Simulation summary

Mg<sub>3</sub>Te<sub>2</sub>Se in Cc, No. 9; r²SCAN with independent particles and HSE06's gap, at long wavelengths; long-wave birefringence by independent particles 0.003; long-wave refractive index by independent particles 2.23
chalcopyrite ZnSnP<sub>2</sub> in I-42d, No. 122; r²SCAN with independent particles and HSE06's gap, at long wavelengths; long-wave birefringence by independent particles 0.023; long-wave refractive index by independent particles 3.14
MnSn2O6 in P42/mnm; an independent-particle absorption spectrum (r²SCAN, shifted to HSE06's gap); long-wave birefringence by independent particles 0.132; spread of the onset of absorption between polarisations 0.26 eV; long-wave refractive index by independent particles 2.21; electronic permittivity by independent particles 4.88; limiting solar efficiency of a film 50 nm thick 0.2 %; calculated height of the onset of absorption above the band gap 1.16 eV
ScAl<sub>2</sub>CON in R-3m, No. 166; r²SCAN with independent particles and HSE06's gap, at long wavelengths; long-wave birefringence by independent particles 0.009; long-wave refractive index by independent particles 2.45
Nd<sub>3</sub>NSe<sub>3</sub> in Pnma, No. 62; r²SCAN with independent particles and HSE06's gap, at long wavelengths; long-wave birefringence by independent particles 0.015; long-wave refractive index by independent particles 2.68
wolframite-type ScTaO<sub>4</sub>; r²SCAN with independent particles and HSE06's gap, at long wavelengths; long-wave birefringence by independent particles 0.081; long-wave refractive index by independent particles 2.08
cubic BaZrO<sub>3</sub> in Pm-3m, No. 221; r²SCAN with independent particles and HSE06's gap, at long wavelengths; long-wave birefringence by independent particles 0.000; long-wave refractive index by independent particles 2.03
ZnBeTe<sub>2</sub> in P-4m2, No. 115; r²SCAN with independent particles and HSE06's gap, at long wavelengths; long-wave birefringence by independent particles 0.029; long-wave refractive index by independent particles 2.70
Mn<sub>3</sub>MoO<sub>6</sub> in R-3, No. 148; r²SCAN+U with independent particles and r²SCAN+U's gap, at long wavelengths; long-wave birefringence by independent particles 0.052; long-wave refractive index by independent particles 2.82
In<sub>6</sub>IrO<sub>12</sub> in R-3, No. 148; an independent-particle absorption spectrum (r²SCAN, shifted to HSE06's gap); long-wave birefringence by independent particles 0.139; long-wave refractive index by independent particles 2.40; electronic permittivity by independent particles 5.76; limiting solar efficiency of a film 100 nm thick 15.8 %; calculated height of the onset of absorption above the band gap 0.07 eV
orthorhombic LaGaO3 in Pnma; r²SCAN with independent particles and HSE06's gap, at long wavelengths; long-wave birefringence by independent particles 0.026; long-wave refractive index by independent particles 2.06
tetradymite-type Sb<sub>2</sub>Te<sub>2</sub>Se in R-3m, No. 166; r²SCAN+D4 with independent particles and HSE06's gap, at long wavelengths; long-wave birefringence by independent particles 0.590; long-wave refractive index by independent particles 5.28